First-principles data

Task: estimate the HSE06+D3 result for Sn2As2Se5 in P-3m1 (sheared by +3% between the [1-100] and [0001] axes).
Answer: theoretical minimum direct band gap 0.584 eV, E_strain 0.790 meV atom⁻¹ and shear stress σ_s 0.312 GPa

Q: What does SevenNet-l3i5 (machine-learned potential) give for CuZn5Ga4 in R-3m (remark: doubtful: it relaxed to a cell whose proportions differ from the given one's by over 8%)?
A: The ΔE_f is 0.0 eV per atom.

Task: estimate the GW (G₀W₀@r2SCAN) result for Na2ZnSnSe4 in I-42m (at 4 gigapascals).
Answer: theoretical band gap 2.7 eV

Task: estimate the DFT (PBEsol) result for MnFe3PtNi in Pm.
Answer: ρ 11.31 g/cc, average nearest-neighbour interatomic distance 2.409 Å, lattice parameter a 4.191 Å, b-axis length 2.722 Å, c-axis length 6.209 Å and angle between the a and c axes of the conventional cell 99.41 deg

Q: What does r2SCAN meta-GGA give for Cd4S2SeTe in P3m1?
A: The lowest optical phonon frequency at Γ (imaginary shown as negative) is 25.11 cm⁻¹.

Task: estimate the DFT (PBEsol) result for CsNa2SbSe4 in I-42m (ε_[100] = -0.8%, uniaxial).
Answer: theoretical band gap 1.5 eV

Q: What does DFT (PBEsol) give for Ba4PbO5 in I4/m?
A: The average volume per atom is 20 Å^3/atom.

Q: What does r2SCAN+SOC give for ScZr4TiSn4 in P4/m?
A: The ΔE_f is -0.5 eV per atom.

Q: What does LAK give for Pd5SnP in P4/mmm?
A: The average volume per atom is 17 Å^3/atom.

Q: What does MACE-MPA-0 (machine-learned potential) give for Zn2HgS2Te in Imm2?
A: The ΔE_f is -0.5 eV per atom.

Task: estimate the optB88-vdW result for antifluorite dilithium selenide.
Answer: bulk modulus 35 GPa

Q: What does r2SCAN meta-GGA give for ZrAgAl in P-62m?
A: The ΔE_f is -0.3 eV per atom.

Task: estimate the MACE-MPA-0 (machine-learned potential) result for ScZrNO2 in I212121.
Answer: lowest optical phonon frequency at Γ (imaginary shown as negative) -153.4 cm⁻¹

Q: What does RPA@PBEsol give for Ni2In-type Mn2Sn (nonmagnetic calculation) (remark: doubtful: it includes the strain energy of another functional's geometry)?
A: The energy referenced to the solution from a ferromagnetic initial guess is 522.9 meV per Mn atom.

Task: estimate the r2SCAN meta-GGA result for UAs (uranium monoarsenide) in P63/mmc (atoms initially in the NiAs-type arrangement) (remark: doubtful: the cell isn't fully relaxed).
Answer: bulk modulus 55 GPa
Experimentally, UAs (6-coordinated, Fm-3m) has a bulk modulus of 100.7 GPa.

Task: estimate the PET-OMat-S (machine-learned potential) result for In7P2As3Sb2 in R3m.
Answer: ΔE_f -0.2 eV per atom

Task: estimate the MACE-MPA-0 (machine-learned potential) result for CdZnGeSe4 in I-4 (-1.5% (001) biaxial strain).
Answer: E_strain 2.220 meV atom⁻¹ and average in-plane normal stress (+ tensile, − compressive) -0.894 GPa

Q: What does evGW0@PBEsol give for Be3ZnS2Te2 in P3m1?
A: The theoretical band gap is 1.9 eV.

Q: What does PBEsol+SOC give for PbMoF6 in I4/m?
A: The net magnetization is 0.2 μB per atom.

Task: estimate the rev-vdW-DF2 result for W2CrSe4Te2 in P3m1 (at 6 gigapascals).
Answer: average volume per atom 20 Å^3/atom

Task: estimate the DFT (PBEsol) result for Au3Ni5 in I-4m2.
Answer: average volume per atom 13 Å^3/atom

Q: What does HSE06 hybrid DFT give for AgNiI4 in C2?
A: The theoretical band gap is 0.8 eV.

Q: What does LAK give for Sn4TiSe8Te2 in P3m1?
A: The theoretical band gap is 0.0 eV.

Task: estimate the r2SCAN meta-GGA result for Ga2Al4N3As3 in Cm.
Answer: ΔE_f -0.6 eV per atom

Task: estimate the r2SCAN meta-GGA result for Mn3CuAl4 in Pmmm (remark: doubtful: it includes the strain energy of another functional's geometry).
Answer: ΔE_f -0.2 eV per atom

Task: estimate the DFT (PBEsol) result for YCuZnIn2 in I4mm (at the lattice parameters of YCuZnAl2).
Answer: mean density of states in a window of roughly ±0.2 eV centred on E_F 0.374 states/eV per atom

Task: estimate the DFT (PBEsol) result for MgWN2 in P63/mmc (-1% (0001) biaxial strain) (remark: doubtful: two programs disagree under PBEsol).
Answer: conduction-band effective mass 0.59 mₑ

Task: estimate the vdW-DF2 result for Zn3InGaSe6 in R3.
Answer: harmonic mean of the directional hole effective masses 0.315 mₑ

Task: estimate the rMS-RPBEl result for PuAl2 in P6/mmm (remark: not the ground state).
Answer: net magnetization 1.9 μB per atom

Q: What does DFT (PBEsol) give for NaTlRuF6 in F-43m (remark: doubtful: the average over energy may be far from the value at the Fermi level itself, and can even change the other way)?
A: The mean density of states in a window of roughly ±0.2 eV centred on E_F is 0.841 states/eV per atom.

Task: estimate the DFT-LDA result for BeMn2Se2Te in P3m1 (remark: not the ground state).
Answer: largest atomic spin magnetic moment 4.133 μ_B

Q: What does SevenNet-0 (machine-learned potential) give for Rh2O3(II)-type iron sesquioxide in Pbcn (-2.25% (100) biaxial strain)?
A: The E_strain is 7.062 meV atom⁻¹ and the average in-plane normal stress (+ tensile, − compressive) is -4.792 GPa.